DFT results

compound  space group  system  theory  remark  computed band gap [eV]
Zr2MnIr2CoAl2  P-4m2  -  DFT (PBEsol)  doubtful  0.00
TiSTe  Aem2  -  HSE06 hybrid DFT  -  0.00
IrCuAl2  #67  -2.4% strain applied along the [010] axis  r2SCAN meta-GGA  -  0.00
ZrGeO4  I41/a  +6.75% shear strain between [100] and [001]  r2SCANh  -  5.51